First-principles data

compound  space group  method  remark  enthalpy of formation [eV per atom]  experimental value
SrPb2O2Br2  C2/m, monoclinic  r2SCAN  doubtful: it includes the strain energy of another functional's geometry  -1.81  -
MoHfTaC3  Imm2  MS-B86bl  -  -0.48  -
Ta2CrCo3  R-3m, rhombohedral  PBEsol  -  -0.24  -
scheelite-type SrMoO4  I41/a, tetragonal  r2SCAN+D3(BJ)-ATM  -  -2.79  formation enthalpy -1559 kJ/mol (tetragonal)
BaCaCu  I4mm  rMS-RPBEl  -  0.06  -
Ag4IrCu  I422, tetragonal  PBEsol  -  0.38  -
CsLi2F3  I4/mmm, tetragonal  HSE06  -  -2.88  -
CsMgZn3P3  Pmm2, orthorhombic  PBEsol  -  -0.40  -
SrCuAs  P63/mmc, hexagonal  PBEsol+D3(BJ)  -  -0.83  -
CsKPdI2Cl2  P2/m, monoclinic  SevenNet-l3i5 (machine-learned potential)  -  -1.28  -
Hg4S2SeTe  P3m1  PBEsol  -  -0.16  -
Mg2Hg4Se5Te  P3m1, trigonal  vdW-DF  -  -0.64  -
Ba4PBiO  I4mm, tetragonal  optB86b-vdW  doubtful: it includes the strain energy of another functional's geometry  -1.59  -
ZrNb2C2  R-3m, rhombohedral  BEEF-vdW  -  -0.69  -
LaRhSi  P4/nmm, tetragonal  PET-OMat-S (machine-learned potential)  -  -0.95  -
RbPN2  Fd-3m  RPA@r2SCAN  -  -0.52  -
Zr2VW  R-3m, rhombohedral  MACE-MPA-0 (machine-learned potential)  -  0.19  -
Al6P2AsSb3  P3m1  HSE06  doubtful: it includes the strain energy of another functional's geometry  -0.42  -
Ti2Co3Al  R-3m, rhombohedral  AM05  -  -0.42  -
Na3Tl2Br5  C2/m, monoclinic  HSE06  -  -1.42  -
Li5BiF8  C2/m, monoclinic  PBEsol  doubtful: it relaxed to a cell whose proportions differ from the given one's by over 8%  -2.71  -
BaCdB2O5  C2  SCAN+rVV10  -  -2.59  -
SrIrSi  P4/nmm, tetragonal  PBEsol  -  -0.76  -
NbGa  Cmcm, orthorhombic  r2SCAN  -  -0.42  -
HfMoSi2C4  P3m1, trigonal  LDA  doubtful: it includes the strain energy of another functional's geometry  0.08  -
Ti2MoAu  P4/mmm  AM05  -  -0.36  -
ZrV2B2  I4/mmm  HSE06  doubtful: it includes the strain energy of another functional's geometry  -0.74  -
HgAs4Sb4S  R3m, rhombohedral  PET-OMat-S (machine-learned potential)  doubtful: it relaxed to a cell whose proportions differ from the given one's by over 8%  0.07  -
AlB2-type HfB2  P6/mmm  rev-vdW-DF2  -  -1.08  formation enthalpy -336.1 kJ/mol (298 K)
Na2H4O2BrI  Pmm2, orthorhombic  LDA  doubtful: it includes the strain energy of another functional's geometry  -1.41  -
GeV2S4Se2  P-3m1, trigonal  HSE06  doubtful: it includes the strain energy of another functional's geometry  -0.69  -
Cs2Sn2O3  R-3m  LDA  -  -1.65  -